Simulation summary

Task: estimate the r2SCAN+rVV10 result for the reaction Ti-O + HCl → Ti-Cl + H-O of one molecule with one Ti-O bond in amorphous TiO2 (at one 1.92 Å bond picked for a low transition state, with the attacked Ti bonded to 5 O, and the leaving O to 3 Ti at angles of 101° and 131° to the bond, with the molecule beside it, before it reacts) (remark: a learned potential made the glass).
Answer: attacked-Ti Bader charge 2.26 e, AIM charge on the departing oxygen atom -1.25 e, net Bader charge on the reacting molecule's Cl -0.39 e and Bader charge on the transferred H atom 0.38 e

Task: estimate the hybrid DFT (HSE06) result for the Ga_Al centre near the interface of Al$_2$O$_3$-capped GaN(0001) (4.9 Å into the amorphous Al2O3 from interface 2, the N face, (000-1), of GaN against Al2O3, at a site bonded to 5 O) (remark: one site in one model; one charge is only metastable; includes a wider rearrangement of the stack; not converged with the cell's size; this method missed its lab check).
Answer: (-1/-2) charge transition level above the a-Al$_2$O$_3$ VBM 4.29 eV and (-1/-2) charge transition level below the CBM of amorphous Al$_2$O$_3$ 1.14 eV

Task: estimate the DFT (r2SCAN) result for Y migration by the vacancy mechanism in Ta2N (P-31m) (on Ta's site, paired with a vacancy of Ta) (remark: not checked against measurements).
Answer: E$_b$(solute–vacancy), with E$_b$ > 0 for attraction 0.08 eV

Q: What does DFT (r2SCAN) give for Se incorporated on the O sublattice (Se$_\text{O}$) in β-gallium sesquioxide (C2/m, #12) (on the O site with 3 Ga neighbours at a mean 1.91 Å, net spin 1 μB at charge +1 and 0 μB at charge 0) (remark: one charge is never the lowest (negative U); this method missed its lab check)?
A: The charge-state transition level (+/0) referenced to the VBM is 0.72 eV and the charge-state transition level (+/0) under the CBM is 2.30 eV.

Q: What does DFT (r2SCAN) give for Zr diffusion via vacancies in orthorhombic molybdenum mononitride (Pnma, #62) (on Mo's site, paired with a vacancy of Mo, axes b < c < a) (remark: not checked against measurements; the perfect host can distort, which makes this less sure; a structure wasn't relaxed in its final electronic state; activation energies built on it missed their lab check)?
A: The migration barrier E$_m$ (∥ [010]) is 3.19 eV, the upper-bound migration barrier for diffusion in the (100) plane is 3.31 eV, the upper bound on the barrier to 3D long-range migration, E$_m$ is 3.37 eV and the peak energy of the highest impurity–vacancy exchange step, measured from the most strongly bound impurity–vacancy pair is 2.64 eV.

Task: estimate the rev-vdW-DF2//r2SCAN+rVV10 result for a rearranged form of bare C54-TiSi2(001), after adsorbing 0.6 N per nm² (1.57 nm² cell) (remark: a rebuilt layer, which a real surface needn't reach).
Answer: vacuum level relative to the Fermi level 4.62 eV and Φ(modified) − Φ(unmodified) 0.03 eV

Task: estimate the ωB97X-D3(BJ) result for the gas-phase TS for protolytic formation of GeH$_3$SCH$_3$ from GeH$_4$ and CH$_3$SH with release of H$_2$ (singlet path).
Answer: H···H distance (forming bond) 1.04 Å and Mayer bond order of the forming H-H bond 0.39

Q: What does PBEsol ΔSCF on r2SCAN+rVV10 geometries give for a surface O atom (bonded to H and Hf, and to Ga of the adsorbate; 0.1 Å above the adsorbate-free surface's top heavy atom) beside the adsorbed product of the step O-GaEt2* + H2O → O-GaEt(OH)* + C2H6 (earlier: GaEt3 binds at O-H and loses Et as C2H6) on hydroxylated monoclinic HfO2(-111), with 2.3 terminal OH and 2.3 bridging OH per nm² (coverage 0.76 per nm²) (remark: its lab check passed, but had no case like this; the product may have lower forms)?
A: The O 1s BE (vs. E$_{vac}$ of the adsorbate-free surface, one-point calibration to experiment) is 537.33 eV and the XPS chemical shift of O 1s from the substrate component is 1.98 eV.

Task: estimate the DFT (r2SCAN) result for Sc/H co-doped HfO$_2$ (antipolar o-phase, Pbca, 3.12% Sc on cation sites, 1.56% H on anion sites) (stress-free, one quasi-random Hf31ScO63H cell) (remark: not checked against measurements).
Answer: theoretical electronic band gap (counting any defect levels) 4.79 eV

Task: estimate the r2SCAN+rVV10 result for the reaction TaCl5 → TaCl4* + Cl* (dissociative adsorption) on Rh(111) clean surface (0.99 nm² cell) (remark: r2SCAN+rVV10's magnetism here may be an artefact).
Answer: q$_{Bader}$ of the reacting Rh atom at the TS 0.08 e, q$_{Bader}$ of the reacting Ta atom at the TS 2.15 e and q$_{Bader}$ of the reacting Cl atom at the TS -0.47 e

Q: What does HSE06 on r2SCAN geometries give for bulk InSb (F-43m) in which 6.25% of the indium sites are occupied by silicon (impurity density 9.0×10²⁰ cm⁻³) (periodic array of neutral dopants, at the undoped r2SCAN+rVV10 lattice, no spin-orbit coupling) (remark: not checked against measurements; the sampled k-points may miss some valleys)?
A: The Fermi level relative to the conduction band minimum of the undoped host at the same electron concentration with a jellium background is 1.131 eV.

Task: estimate the LAK on r2SCAN geometries result for bulk BP (F-43m) in which C substitutes for 6.25% of the B (N_C = 2.7×10²¹ cm⁻³) (periodic array of neutral dopants, at the undoped r2SCAN lattice, no spin-orbit coupling) (remark: the same calculation in HSE06 missed its lab check; the Fermi level is uncertain).
Answer: E$_F$ − E$_{VBM}$ 2.127 eV